Calculated properties

According to GGA-PBEsol, Y<sub>2</sub>Hf<sub>2</sub>GeSi (P4mm, No. 99) has a K<sub>0</sub> of 93 GPa.
According to GGA-PBEsol, Pd<sub>4</sub>AgAu<sub>3</sub> (R-3m, No. 166) has a K<sub>0</sub> of 182 GPa.
According to GGA-PBEsol, Y<sub>2</sub>AgGa (P4/mmm, No. 123) has a K<sub>0</sub> of 73 GPa.
According to LDA, Rb3SeO4H (P-43m) has a K<sub>0</sub> of 32 GPa.
At the HSE level, ZnPt2In (Pmm2) shows a K<sub>0</sub> of 166 GPa.
According to GGA-PBEsol, Zr<sub>2</sub>CSi (Pmc2<sub>1</sub>, No. 26) has a K<sub>0</sub> of 181 GPa.
At the GGA-PBEsol level, W<sub>2</sub>NbSi<sub>6</sub> (Fmmm, No. 69) shows a K<sub>0</sub> of 215 GPa.
According to MACE-MPA-0 (machine-learned potential), AgGaZn<sub>5</sub> (P4/mmm, No. 123) has a K<sub>0</sub> of 59 GPa.